crystal & symmetry & theory & formation energy [eV per atom] \\
\hline
Sc4AlN5 & R-3m & MACE-MPA-0+D3(BJ) (machine-learned potential) & -1.94 \\